crystal; system; theory; average Al–Ti bond length between deposited atoms and the substrate [Å]; average Rh–Ti bond length between deposited atoms and the substrate [Å]
CsCl-type RhAl(110) carrying a lone Ti adsorbate in every surface cell; in-plane cell area 100 Å²; r²SCAN; 2.79; 2.31